First-principles data

Q: What does DFT (r2SCAN) give for ZrO2 (P42/nmc) (calculated at 300 K)?
A: The third-order anharmonic force in classically sampled thermal configurations as a percent of the harmonic force is 12, the four-phonon share of heat-carrying phonon scattering in per cent is 12 and the tunnelling contribution as a percentage of thermal conductivity is 9.

Task: estimate the DFT (r2SCAN) result for Ba2(BO3)Br (P-3m1) (at 600 K).
Answer: third-order anharmonic force in classically sampled thermal configurations as a percent of the harmonic force 21, four-phonon share of heat-carrying phonon scattering in per cent 17 and tunnelling contribution as a percentage of thermal conductivity 23